Simulation summary

* ScMoSi (space group #189), (10$\bar{1}$2) face: r2SCAN surface energy 2.0 J/m²
* Ba$_3$Al$_2$P$_4$ (space group #62), (110) face: r2SCAN surface energy 0.6 J/m²
* Mg$_2$GeSiN$_4$ (space group #121), (211) face: r2SCAN (remark: may be polar) surface energy 2.4 J/m²
* Sr3As4 (space group Fdd2), (010) surface: r2SCAN surface energy 0.6 J/m²
* chalcopyrite CuAlSe2 (space group I-42d), (102) surface: r2SCAN surface energy 0.5 J/m²
* Sr$_4$Al$_6$O$_{12}$S (space group #217), (310) face: r2SCAN (remark: may be polar) surface energy 1.4 J/m²
* ordered Hg$_{0.25}$Zn$_{0.75}$Te (space group #31), (100) face: r2SCAN surface energy 0.2 J/m²
* Mg3Ru2 (space group P4132), (310) surface: r2SCAN surface energy 1.5 J/m²
* Ca$_4$Al$_6$O$_{13}$ (space group #217), (110) face: r2SCAN surface energy 1.3 J/m²
* Tl3S2 (space group P21/m), (210) surface: r2SCAN+rVV10 surface energy 0.3 J/m²
* RbBiS2 (space group R-3m), (10-17) surface: r2SCAN+rVV10 surface energy 0.4 J/m²
* Ti$_2$CrRh (space group #123), (001) face: r2SCAN surface energy 2.4 J/m²
* FeNiSi (space group #62), (100) face: r2SCAN surface energy 2.2 J/m²
* FeSi-type RuSi, (221) face: r2SCAN (remark: may be polar) surface energy 2.5 J/m²
* Ba$_2$Ir$_3$O$_8$ (space group #12), (31$\bar{1}$) face: r2SCAN surface energy 0.9 J/m²
* Sr(OH)$_2$ (space group #62), (001) face: r2SCAN surface energy 0.4 J/m²
* Al$_2$SiS (space group #122), (211) face: r2SCAN+rVV10 surface energy 1.0 J/m²
* LiSiB (space group #216), (331) face: r2SCAN (remark: may be polar) surface energy 1.8 J/m²
* TbRh2Ge2 (space group I4/mmm), (001) facet: r2SCAN surface energy 1.3 J/m²
* BiCu$_3$Se$_4$ (space group #121), (111) face: r2SCAN surface energy 0.3 J/m²
* Pr12Ni6Tl (space group Im-3), (411) surface, no spin: r2SCAN surface energy 1.0 J/m²
* GeI$_3$ (space group #148), (0001) face: r2SCAN+rVV10 surface energy 0.1 J/m²
* Ti$_4$MoCo (space group #38), (100) face: r2SCAN surface energy 2.1 J/m²
* Zn$_5$In$_2$Te$_8$ (space group #3), (110) face: r2SCAN+rVV10 surface energy 0.5 J/m²